Calculated properties

three-step thermal ALD of Ru on a (10-11)-oriented Ru substrate, dosing Ru(C5H5)2, O2 and H2 in that order, doses: 10 Pa for 2 s then 100 Pa for 10 s then 100 Pa for 10 s, with 5 s purges by a mean-field microkinetic model on r²SCAN+rVV10//rev-vdW-DF2 (worse than guessing on published processes) (remark: this model missed its lab check; the model has no sink for the precursor's carbon, so any that stays limits growth; no growth of Ru; that may be false, as this functional puts deposition too far uphill) -> net areal density of Ru atoms added per cycle at 100 °C 0.00 atoms/nm²